Computed values

2H-CuAlO2 (P63/mmc), +1.6% uniaxial strain along [11-20] by PBEsol -> electron effective mass m* 0.67 m0
TlMgSbBr₆ (P-31m) by MS2 -> electron effective mass m* 0.84 m0